With DFT (LDA), we obtain for rhombohedral VSb3Se8 in R-3m (remark: doubtful: it includes the strain energy of another functional's geometry) an E_f of -0.28 eV atom⁻¹.

With DFT-HSE06, we obtain for Mg2MnGa3 in R-3m (remark: doubtful: it includes the strain energy of another functional's geometry) an E_f of -0.12 eV atom⁻¹.

Calculations on rhombohedral In3Al5P6As2 in R3m with DFT-r2SCAN (remark: doubtful: it includes the strain energy of another functional's geometry) yield an E_f of -0.55 eV atom⁻¹.

Calculations on tetragonal intermetallic Rh5Fe in P4/mmm with DFT-PBEsol (remark: not the ground state) yield an E_f of 0.00 eV atom⁻¹.

With AM05, we obtain for hexagonal intermetallic Hf2OsAl3 in P63/mmc an E_f of -0.56 eV atom⁻¹.

Calculations on FrKGaAgCl6 in F-43m with DFT-PBEsol yield an E_f of -1.36 eV atom⁻¹.

With BLYP, we obtain for trigonal intermetallic Ag2Cu4Au3Sn3 in P3m1 (remark: doubtful: it includes the strain energy of another functional's geometry) an E_f of 0.25 eV atom⁻¹.

Calculations on tetragonal Ti4N3 (titanium nitride) in I4/mmm with DFT-PBEsol yield an E_f of -1.71 eV atom⁻¹.